| crystal | space group | system | method | remark | result |
|---|---|---|---|---|---|
| Ag₂CuCoBa₄N₂ | I4/mmm | - | HSE06 | - | D(E) averaged from about 0.2 eV below to about 0.2 eV above E_F 0.404 states/eV per atom |
| Al₃MoY₄ | I4/mmm | - | PBEsol | - | minimum optical phonon frequency ω_min at the Γ point (imaginary modes negative) 32.58 cm-1 |
| CrBaF₆ | R3̄m | at 12 GPa | CHGNet 0.3.0 (machine-learned potential) | without LO-TO splitting | ω_max(Γ) 555 cm-1 |
| Ni₃LaSi | P4mm | - | r2SCAN | - | cell volume per atom 16 Å3/atom |